With DFT (r2SCAN), we obtain for Cl at a vacancy trap on the Al sublattice of CuAl$_2$ (copper dialuminide) [I4/mcm, #140] (Cl with 4 Al and 2 Cu neighbors, including Al vacancy formation, chemical potentials from gaseous Cl$_2$ for Cl and the pure element for Al) (remark: not checked against measurements) a solution energy E$_{sol}$ excluding zero-point energy of 1.01 eV and a zero-point-corrected energy of solution ΔE$_{sol}$ of 1.03 eV.
Calculations on the reaction Ru(EtCp)* + H2 → RuH* + EtCpH on hydroxylated monoclinic ZrO2(-111), with 4.5 bridging OH per nm², carrying the product of O-H* + Ru(EtCp)2 → O-Ru(EtCp)* + EtCpH (1.33 nm² supercell, gas pressure 10 Pa) with transition-state theory on HSE06-D3(BJ)//r2SCAN+rVV10 (remark: not checked against measurements; the precursor's own reaction is doubtful) yield an Arrhenius-form activation energy for release of the gaseous product from the surface at 250 °C of 2.74 eV and a log10 k$_{des}$ (k$_{des}$ in s⁻¹) for the gaseous product at 250 °C of -7.4.
With transition-state theory on rev-vdW-DF2//r2SCAN+rVV10, we obtain for the reaction [C4H9S]* + Ru(EtCp)2 → EtCp* + [C4H9S]Ru(EtCp) (Ru(EtCp)2 = bis(ethylcyclopentadienyl)ruthenium) at a full inhibitor layer of butanethiol (bound by BuSH + OH* → C4H9S* + H2O; 5.6 per nm²) on Cu2O(100) with 5.6 bridging OH per nm² (a model of copper's native oxide) (1.43 nm² cell, gas at 10 Pa) (remark: not checked against measurements; a surface atom is drawn up, over an unknown barrier; an inhibitor lifts off the surface, over an unknown barrier; crowded by its periodic images; from a constrained structure, not a true saddle; the final products' energy is unknown; with estimated vibrations) a log10(net TOF / s⁻¹) at 150 °C, without competing reactions of -67.7, a log10(net TOF / s⁻¹) at 250 °C, without competing reactions of -54.9 and a log10(net TOF / s⁻¹) at 350 °C, without competing reactions of -46.1.
With scalar-relativistic MP2, we obtain for the Na–Pd pair (neutral atoms, isolated) (vs. E$_{cm}$, classical scattering on the repulsive part of V(r), lowest state found) (remark: not checked against measurements) a MTCS at 100 eV of 3.42 Å².
With r2SCAN+rVV10, we obtain for the reaction Mo(NMe2)4 → Mo(NMe2)3* + NMe2* (Mo(NMe2)4 = tetrakis(dimethylamido)molybdenum) on Ru (0001), bare (1.01 nm² periodic slab model) (remark: not checked against measurements) a reaction energy to the adsorbed products, relative to the separated reactants of -5.26 eV.
With DFT (LDA), we obtain for P21/c Hf$_{0.5}$Zr$_{0.5}$O$_2$ with 12.5% of the cations replaced by Lu and 12.5% by Nb (unstressed, disorder represented by a single Hf$_{12}$Zr$_{12}$Lu$_4$Nb$_4$O$_{64}$ quasirandom cell) (remark: not checked against measurements) a theoretical energy gap (counting any defect levels) of 2.82 eV.
Calculations on the reaction Rh(C2H4)2(Cp)* → Rh(C2H4)2* + (Cp)* on Si-terminated MnP-type RhSi(011) (axes b < a < c) with RPBE//rev-vdW-DF2 (remark: DFT didn't follow the whole path; the saddle is mainly another motion than the bond's breaking) yield an apparent activation energy relative to the gas-phase reactant of 1.16 eV.
Calculations on near-interfacial V_O defect with one F atom added, a-HfO$_2$ on a-InGaZnO$_4$ (distance from interface 1 into the amorphous HfO$_2$: 1.1 Å) with DFT (r2SCAN) (remark: one site in one model; shallow levels aren't counted; includes a wider rearrangement of the stack) yield a thermodynamically stable charge state for all Fermi levels in the gap of amorphous InGaZnO$_4$ of 1 e.